Simulation summary

N_O in amorphous In-Zn oxide (In:Zn = 1:5), at an O site originally bonded to Zn at 1.90 Å, Zn at 1.91 Å, Zn at 1.92 Å, In at 2.30 Å / HISS (remark: a learned potential made the glass; not checked against measurements, and a related check on crystals missed; a single hole may be bound too weakly; one site in one model; may include the glass's own relaxation) / effective correlation energy U -0.08 eV